Simulation summary

amorphous Ga-Zn oxide (Ga:Zn = 5:1), Ga atom (bonded to 5 O; 3.26 Å from the defect) at an O vacancy holding two H (charge 0; as two H on metals; the missing O was bonded to 3 Ga; nearest metals Ga at 1.8 Å, Ga at 2.1 Å, Ga at 2.2 Å, Ga at 3.1 Å and Zn at 3.4 Å) by r2SCAN (remark: not checked against measurements; a learned potential made the glass; with the core hole its sign may differ) => initial-state Ga 1s binding-energy shift (relative to its element's mean in the defect-free film) 0.11 eV, initial-state Ga 1s binding-energy shift (relative to the same atom without the defect) 0.03 eV
non-crystalline In–Ga–Zn oxide with [In]:[Ga]:[Zn] = 1:4:1, Ga atom (bonded to 4 O; 3.77 Å from the defect) at interstitial H (charge +1; as a hydroxyl; nearest metals Ga at 2.5 Å, Ga at 2.6 Å, Ga at 2.6 Å, Ga at 3.1 Å and Ga at 3.2 Å) by r2SCAN (remark: not checked against measurements; a learned potential made the glass; without the cell's charged background, about 0.2 eV higher per unit of positive charge; with the core hole its sign may differ) => initial-state Ga 1s binding-energy shift (relative to its element's mean in the defect-free film) 0.53 eV, initial-state Ga 1s binding-energy shift (relative to the same atom without the defect) 0.05 eV
amorphous Ga₂O₃, Ga atom (bonded to 4 O; 3.88 Å from the defect) at interstitial H (charge -1; as a hydroxyl; nearest metals Ga at 2.4 Å, Ga at 2.5 Å, Ga at 2.7 Å, Ga at 2.9 Å and Ga at 3.2 Å) by r2SCAN (remark: not checked against measurements; a learned potential made the glass; metals trap two of the electrons; includes a lasting rearrangement of the glass; without the cell's charged background, about 0.2 eV higher per unit of positive charge; with the core hole its sign may differ) => initial-state Ga 1s binding-energy shift (relative to its element's mean in the defect-free film) 0.41 eV, initial-state Ga 1s binding-energy shift (relative to the same atom without the defect) -0.01 eV
amorphous In-Ga oxide (In:Ga = 1:5), Ga atom (bonded to 4 O; to 5 O without the defect; 2.31 Å from the defect) at an O vacancy with two H 4.2 and 7.2 Å away (charge +2; as one H on metal and a hydroxyl; the missing O was bonded to 3 Ga; the metals nearest to the vacant site are Ga at 1.9 Å, Ga at 2.2 Å, Ga at 2.3 Å, Ga at 3.0 Å and Ga at 3.0 Å) by r2SCAN (remark: not checked against measurements; a learned potential made the glass; without the cell's charged background, about 0.2 eV higher per unit of positive charge; with the core hole its sign may differ) => initial-state Ga 1s binding-energy shift (relative to its element's mean in the defect-free film) 0.39 eV, initial-state Ga 1s binding-energy shift (relative to the same atom without the defect) 0.46 eV
amorphous In-Ga oxide (In:Ga = 1:2), Ga atom (bonded to 4 O; 3.29 Å from the defect) at an O vacancy (charge 0; the missing O was bonded to 1 In and 2 Ga; nearest metals Ga at 1.5 Å, In at 1.5 Å, Ga at 2.5 Å, Ga at 3.3 Å and In at 3.4 Å) by r2SCAN (remark: not checked against measurements; a learned potential made the glass; with the core hole its sign may differ) => initial-state Ga 1s binding-energy shift (relative to its element's mean in the defect-free film) -0.31 eV, initial-state Ga 1s binding-energy shift (relative to the same atom without the defect) -0.09 eV